DFT results

r2SCAN+D3(BJ) predicts that a neutral Bi-site vacancy (VBi) in NaBiAsBr [R3m] (28-atom simulation cell) (remark: doubtful: the moment doesn't fit the electron count, so bands are partly filled on this k-mesh) has a net μ_spin per cell of 2.899 Bohr magnetons and a maximum spin magnetic moment on a single atom of 0.352 Bohr magnetons.

DFT (PBE) predicts that a Ga substitutional on Si (GaSi) in Hf2SnSiO8 [I-4m2] (on 1 of 4 sublattice sites) has a net μ_spin per cell of 0.969 Bohr magnetons and a maximum spin magnetic moment on a single atom of 0.095 Bohr magnetons.